DFT results

Calculations on InScCaMg (F-43m, No. 216) with SG4 yield an E_f of -0.27 eV/atom. With vdW-DF-cx, we obtain for Al3Ru2Ti (P4/mmm, No. 123) an E_f of -0.55 eV/atom. With DFT-HSE06, we obtain for HgGePAs (I212121, No. 24) (remark: doubtful: it includes the strain energy of another functional's geometry) an E_f of -0.02 eV/atom. Calculations on MgNaSb (P4/nmm, No. 129) with DFT-r2SCAN yield an E_f of -0.65 eV/atom. With PET-OMat-S (machine-learned potential), we obtain for AlGa3PAs3 (Amm2, No. 38) an E_f of -0.38 eV/atom. With DFT (LDA), we obtain for AuNbZr2 (P4/mmm, No. 123) (remark: doubtful: it includes the strain energy of another functional's geometry) an E_f of -0.30 eV/atom. With DFT (LDA), we obtain for Sn3Mg4Ca4Ge (I4mm, No. 107) an E_f of -0.57 eV/atom. With DFT-HSE06, we obtain for CuAuHf2 (P4/mmm, No. 123) (remark: doubtful: it includes the strain energy of another functional's geometry) an E_f of -0.22 eV/atom. With DFT (LDA), we obtain for CdHg4Te5 (I-4m2, No. 119) an E_f of -0.15 eV/atom. With DFT-r2SCAN, we obtain for Ag2SrSe2 (P-3m1, No. 164) an E_f of -1.03 eV/atom. Calculations on SnZn3Mg3O8 (C2/m, No. 12) with DFT-PBEsol yield an E_f of -1.95 eV/atom. With DFT-PBEsol, we obtain for Au4K2Rb2SeS3 (Imm2, No. 44) an E_f of -0.71 eV/atom. With r2SCAN+rVV10, we obtain for Cu2NaKTe2 (P-3m1, No. 164) (remark: doubtful: it includes the strain energy of another functional's geometry) an E_f of -0.64 eV/atom. Calculations on RuTa5 (C2/m, No. 12) with DFT-HSE06 yield an E_f of -0.29 eV/atom. Calculations on Ga2ScZr6N3 (C2/m, No. 12) with BEEF-vdW yield an E_f of -0.96 eV/atom. Calculations on TaLaSbO (P4/nmm, No. 129) with DFT (LDA) yield an E_f of -1.85 eV/atom. With r2SCAN+SOC, we obtain for MgAu2SnSSe3 (Cm) an E_f of -0.44 eV/atom. With DFT-HSE06, we obtain for Zn3Pt (P-6m2, No. 187) (remark: doubtful: it includes the strain energy of another functional's geometry) an E_f of -0.26 eV/atom. Calculations on Bi3YS4Se2 (Pm, No. 6) with rVV10 yield an E_f of -0.84 eV/atom. Calculations on Zn4Ca2B4ON (Cmmm, No. 65) with BEEF-vdW yield an E_f of -0.39 eV/atom. Calculations on SnHgNa2S3Te (Cm, No. 8) with r2SCAN+SOC (remark: doubtful: it includes the strain energy of another functional's geometry) yield an E_f of -0.72 eV/atom. Calculations on Ca2Cu3Sn (R-3m) with SevenNet-l3i5 (machine-learned potential) yield an E_f of -0.24 eV/atom. With DFT (LDA), we obtain for Pb2Se3 (R-3m, No. 166) an E_f of -0.29 eV/atom. Calculations on Sn2Ru3Si (Cmmm, No. 65) with r2SCAN+rVV10 yield an E_f of -0.19 eV/atom. Calculations on Zn2AgV (P4/mmm, No. 123) with PET-OMAD-S (machine-learned potential) yield an E_f of -0.01 eV/atom. Calculations on Ag2LiPd3O6 (P2/m, No. 10) with DFT-PBEsol yield an E_f of -0.58 eV/atom. Calculations on Ag2TeI4 (I4/m) with AM05 yield an E_f of -0.22 eV/atom. With DFT-HSE06, we obtain for Al2Ir (P-62m, No. 189) an E_f of -0.92 eV/atom. Calculations on MnMgSi (P4/nmm, No. 129) with rVV10 (remark: not the ground state) yield an E_f of -0.19 eV/atom. Calculations on Nb2OSe3 (P3m1, No. 156) with r2SCAN+D3(BJ) yield an E_f of -1.24 eV/atom. With vdW-DF-cx, we obtain for Ag2GaAl2 (P2/m) (remark: doubtful: it includes the strain energy of another functional's geometry) an E_f of 0.09 eV/atom. With SevenNet-l3i5+D3(BJ) (machine-learned potential), we obtain for CdCa2I5Br (Cm, No. 8) an E_f of -1.63 eV/atom.